When an O atom (bonded to 3 Ga at 1.80 to 1.97 Å) in a-InGaZnO (In:Ga:Zn = 1:2:1) (defect-free, quenched sample 8) is calculated with LAK on r2SCAN geometries (remark: such values missed their lab check; a learned potential made the glass), the C_Q(¹⁷O) is 5.28 MHz. We ran LAK on r2SCAN geometries on an O atom (bonded to 2 Ga and 1 Zn; 2.74 Å from the defect) at an O vacancy (charge 0; the missing O was bonded to 2 Ga and 1 Zn; nearest metals Ga at 1.5 Å, Ga at 1.6 Å, Zn at 1.6 Å, Zn at 3.7 Å and Ga at 3.8 Å) in amorphous gallium-zinc oxide (2:1 Ga:Zn) (remark: such values missed their lab check; a learned potential made the glass) and found that its C_Q(¹⁷O) is 3.73 MHz.